First-principles data

Pt-Ir-Cu compound PtIrCu2 in Fm-3m, No. 225, using the PtAgCu2 cell parameters; LDA; net moment: 0.00 μB/atom